DFT results

Within PBEsol on HSE06 geometries, Tc replacing Zn in ZnO (charge +2, spin 1/2, about Cs symmetry, nucleus: Zn with 4 O at 1.92 to 2.10 Å, 3.04 Å from the atom with the most spin, mean of 2 alike) (remark: the ground state is unsure; the isotropic part lacks core polarization) is found to have an isotropic hyperfine coupling constant of ⁶⁷Zn of 5.25 MHz and a b(⁶⁷Zn) (hyperfine convention A∥ = a + 2b) of 0.33 MHz.